DFT results

1. HfZnO3 (R32): PBEsol lattice parameter a 5.246 Å, cell length c 14.49 Å, ρ 8.421 g/cm^3, mean nearest-neighbour distance 2.017 Å, mean separation ⟨d⟩ between zinc and its 3 closest neighbors 2.016 Å
2. Hf2WTiC4 (C2/m), neutral Ti_Hf defect, simulation box of 32 atoms: PBE DOS near E_F (about ±0.4 eV) 0.307 states/eV per atom
3. Ni4TiSiO8 (F-43m), Sb_Ni defect, 1/8 substitution: r2SCAN total spin magnetic moment of the cell 13 Bohr magnetons, largest single-site spin moment (m_max) 1.626 Bohr magnetons
4. NbVN2 (P3m1): PET-OMat-S (machine-learned potential) incompressibility 216 GPa
5. TiTaW2 (Cmm2), (010)-oriented surface, 6.9-Å-thick slab: PBE vacuum work function 4.72 eV
6. GaAl4P5 (I-4), Ge_P defect (next to 4 Al), 1/15 substitution: PBEsol energy of substitution 2.42 eV
7. diamond-cubic germanium, (110)-oriented surface, 6.0 Å film with H-terminated surfaces: PBE surface energy γ relative to the bulk crystal and gas-phase H2 0.239 J m-2
8. Li5Al4 (P-3m1): SevenNet-0 (machine-learned potential) (remark: without LO-TO splitting) ω_max(Γ) 321 cm-1